Computed values

Q: What does GFN1-xTB (tight binding) give for Al4GaAs5 [I-4m2]?
A: The volume is 22.1 Å³/atom.

Q: What does HISS give for WFe4 [I4/mmm] (remark: doubtful: it relaxed to a cell whose proportions differ from the given one's by over 8%)?
A: The computed band gap is 0.00 eV.

Task: estimate the HSE06 result for CrHf5 [Cmmm] (at the lattice parameters of Ti5Cr).
Answer: density of states within about 0.2 eV of the Fermi level 0.699 states/eV per atom

Q: What does vdW-DF3-opt1 give for Pb3CdSe2STe [Cm]?
A: The volume is 29.9 Å³/atom.